Calculated properties

Q: What does ωB97X-D3(BJ) give for gaseous MoCl5(py) (name: pentachloro(pyridine)molybdenum)?
A: The Hirshfeld charge q(Mo) is 0.65 e, the lowest net atomic charge on Cl from Hirshfeld population analysis is -0.22 e, the highest Hirshfeld charge on any Cl atom is -0.14 e, the Hirshfeld charge on the pyridine ligand is 0.22 e, the integrated spin density on the Mo atom (Hirshfeld partitioning) is 0.79 and the lowest Hirshfeld spin population on a single Cl atom is -0.01.